Crystal, System, Functional, Remark, Result
substitutional N at the O site in low-density amorphous InGaZnO4 (ρ = 4.75 g/cm³), "on a threefold O site with Ga (1.86, 1.89 Å) and In (2.23 Å) neighbors in the defect-free host, Fermi energy at the conduction band edge, with respect to ½N2 and ½O2", HSE06, "a learned potential made the glass; not checked against measurements, and a related check on crystals missed; one site in one model; includes a lasting rearrangement of the glass", formation energy (charge +1) 5.37 eV
N/Ti-terminated TiN(100) with adsorbed CH2C, -, optB88-vdW//rev-vdW-DF2, the same calculation in rev-vdW-DF2 missed its lab check, formation energy (against CH4(g) and H2(g)) 3.23 eV
N on O's site in amorphous In-Ga oxide (In:Ga = 1:2), "at an O site originally bonded to Ga at 1.82 Å, In at 2.10 Å, In at 2.21 Å, Fermi level at the conduction band minimum, against ½N2 and ½O2", HISS, "a learned potential made the glass; not checked against measurements, and a related check on crystals missed; one site in one model", formation energy (charge +1) 6.69 eV; formation energy (charge -1) 3.53 eV
Al(C2H5)Cp adsorbed on Al-terminated Al3Ti(110), -, rev-vdW-DF2, this method missed its lab check, "formation energy (against Al(s), CH4(g) and H2(g)) 5.96 eV"
CH2CHC(O)CHCHCHC on the (111) surface of rhodium, -, rev-vdW-DF2, this method missed its lab check, "formation energy (against CH4(g), H2O(g) and H2(g)) 6.27 eV"
Al(CH3CH(CH2)CH3)(iPr-amd) adsorbed on Al-terminated θ-CuAl2(001), "iPr-amd: N,N'-diisopropylacetamidinate", RPBE//rev-vdW-DF2, the same calculation in rev-vdW-DF2 missed its lab check, "formation energy (against Al(s), CH4(g), NH3(g) and H2(g)) 11.44 eV"
AlH(N(CH3)3) adsorption on Al-terminated RuAl(100), -, rev-vdW-DF2, this method missed its lab check, "formation energy (against Al(s), CH4(g), NH3(g) and H2(g)) 2.20 eV"
NH2/t-MoSi2(112) (Si-terminated), -, r²SCAN+rVV10//rev-vdW-DF2, the same calculation in rev-vdW-DF2 missed its lab check, formation energy (against NH3(g) and H2(g)) -1.10 eV